Be2 Co1 Cu1 O4 in P63/mmc / r2SCAN+U / B0 212 GPa